Crystal & Space group & Case & Method & Binding energy of one added Ni atom [eV] & Volume that one added Ni atom takes up [Å³] & Change of the cell's net moment with one Ni atom added [μB] \\
\hline
K2NiF4-type Ba$_{2}$ZrO$_{4}$ & - & interstitial Ni (Ni$_{\mathrm{i}}$) & r2SCAN & -3.02 & 10.0 & 0.00 \\
perovskite CaNbO$_{3}$ & - & interstitial Ni (Ni$_{\mathrm{i}}$) & r2SCAN & -2.60 & 7.4 & 0.71 \\
ordered Mg$_{0.75}$Zn$_{0.25}$Te & P$\bar{4}$3m, #215 & interstitial Ni (Ni$_{\mathrm{i}}$) & r2SCAN+rVV10 & -1.78 & 1.8 & 0.00 \\
Sc$_{11}$Ge$_{10}$ & I4/mmm, #139 & interstitial Ni (Ni$_{\mathrm{i}}$) & r2SCAN & -0.11 & 12.2 & 0.00 \\
Ba$_{2}$NiUO$_{6}$ & Fm$\bar{3}$m, #225 & interstitial Ni (Ni$_{\mathrm{i}}$) & r2SCAN+U & -2.61 & 15.8 & 0.00 \\
ScHf$_{3}$N$_{4}$ & Pm$\bar{3}$m, #221 & interstitial Ni (Ni$_{\mathrm{i}}$) & r2SCAN & -6.36 & 14.8 & 0.00 \\
Sc$_{2}$CuGa$_{8}$ & P4/mmm, #123 & interstitial Ni (Ni$_{\mathrm{i}}$) & r2SCAN & 0.77 & 7.3 & 0.00 \\
Hf2NbC2 & C2/c & interstitial Ni & r2SCAN & -1.49 & 10.3 & 0.00 \\
Zn$_{3}$Te$_{2}$Se & Cc, #9 & interstitial Ni (Ni$_{\mathrm{i}}$) & r2SCAN+rVV10 & -1.79 & 4.8 & 0.00 \\
Zr3Cu4Ge6 & I4/mmm & interstitial Ni & r2SCAN & 0.53 & 8.1 & 0.00 \\